First-principles data

monoclinic HfO2(010) between Mo(110) electrodes with 5.6 more O per nm², Mo atom (bonded to 1 N at 1.90 Å and 10 Mo at 2.59 to 3.36 Å; bonded to the added N; in the electrode's outer plane) at N on O's site (1.7 Å into the monoclinic HfO2(010) from the electrode's outer plane) in a stack / PBEsol ΔSCF on r2SCAN geometries (remark: atoms' shifts narrowly missed their lab check; one small model of the interface) / ΔE_B(Mo 3d) relative to the same atom in the defect-free system 0.06 eV / Mo 3d binding-energy shift excluding final-state screening, vs. the same atom with no defect -0.03 eV / final-state contribution to the Mo 3d core-level shift relative to the same atom without the defect 0.09 eV